[transition-state theory on RPBE//r2SCAN+rVV10] α-quartz SiO2(0001) with 9.7 geminal silanols per nm², reaction O-H* + WF6 → O-WF5* + HF (first ligand exchange), 1.44 nm² cell (remark: r2SCAN+rVV10 missed its lab check on barriers; a lower path may exist): log10 of the reaction rate per free site (s⁻¹) from the gas phase at 1 Torr and 100 °C = -22.8, log10 of the reaction rate per free site (s⁻¹) from the gas phase at 1 Torr and 200 °C = -18.0, log10 of the reaction rate per free site (s⁻¹) from the gas phase at 1 Torr and 300 °C = -14.7, log10 of the reaction rate per free site (s⁻¹) from the gas phase at 1 Torr and 400 °C = -12.5
[transition-state theory on ωB97M-V//r2SCAN+rVV10] Ge(111):Br with one Br per top Ge, etch step (*Ge)3GeBr + HF(g) → (*Ge)3GeF + HBr(g) (HF replacing Br), 1.25 nm² cell (remark: r2SCAN+rVV10 missed its lab check on barriers; a higher saddle may lie on the way): log10 of the reaction rate per free site (s⁻¹) from the gas at 1 Torr and 25 °C = -20.7, log10 of the reaction rate per free site (s⁻¹) from the gas at 1 Torr and 250 °C = -10.6, log10 of the reaction rate per free site (s⁻¹) from the gas at 1 Torr and 600 °C = -5.2, log10 k_ads→TS (s⁻¹) at 25 °C, adsorbed state as reactant = -14.8, log10 k_ads→TS (s⁻¹) at 250 °C, adsorbed state as reactant = -3.8